Simulation summary

HSE06 gives hexagonal ordered Mo₂BSn₀.₅Ge₀.₅ in P-6m2 a formation energy of -0.20 eV per atom. PBEsol gives hexagonal SnCo₃Ge₂ in P6/mmm a formation energy of -0.29 eV per atom. HSE06 predicts that orthorhombic Cs₂AgAs in Cmcm has a formation energy of -0.41 eV per atom. PBEsol gives tetragonal Ni₈B₃C in P422 a formation energy of -0.16 eV per atom. r²SCAN predicts that tetragonal AgCuAl₂Se₄ in I-42m has a formation energy of -0.72 eV per atom. r2SCAN+rVV10 gives trigonal HfV₄Se₁₀ in P-3m1 a formation energy of -0.95 eV per atom. PET-OMat-S (machine-learned potential) gives rhombohedral VCo₃Si₄ in R3 a formation energy of -0.45 eV per atom. HSE06 gives In2AlGaTe4 in Cm a formation energy of -0.41 eV per atom. r²SCAN gives monoclinic La₃YPd₄O₁₀ in Pm a formation energy of -2.40 eV per atom. r²SCAN gives hexagonal Ru₆ZnGaSn₄ in P6/mmm (remark: doubtful) a formation energy of 0.05 eV per atom. TM predicts that tetragonal ordered VSi₀.₇₅Ge₀.₂₅S in I-42m (remark: doubtful: it includes the strain energy of another functional's geometry) has a formation energy of -0.63 eV per atom. HSE06 predicts that trigonal Ga₆AsSb₅ in P3m1 (remark: doubtful: it includes the strain energy of another functional's geometry) has a formation energy of -0.27 eV per atom.